At the HSE level, Nb substituting for Ta in Ti3TaRu2 (P4/mmm) (1 in 4) shows a substitution energy E_sub of 0.03 eV.

At the GGA-PBEsol level, Zn substituting for Cu in Co7Cu (Fm-3m) (1 in 4) shows a substitution energy E_sub of -0.16 eV.